Computed values

Calculations on Li₈Pb₂Mn₂O₁₁ (space group P1, #1) with r²SCAN+U yield a minimum manganese–oxygen bond distance d_min of 1.79 Å, a minimum lithium–oxygen bond distance d_min of 1.86 Å and a minimum lead–oxygen bond distance d_min of 2.11 Å. With r²SCAN+rVV10, we obtain for Sr₃Au₄Bi₂ (space group C2/m, #12) a nearest-neighbour Au–Au distance of 2.69 Å, a minimum gold–bismuth bond distance d_min of 2.80 Å and a minimum strontium–gold bond distance d_min of 3.38 Å.